GFN1-xTB (tight binding) gives orthorhombic Al$_2$AsP (Pmc2$_1$, orthorhombic) an energy of mixing from AlAs and AlP in the P63mc structure of -28.97 meV/atom.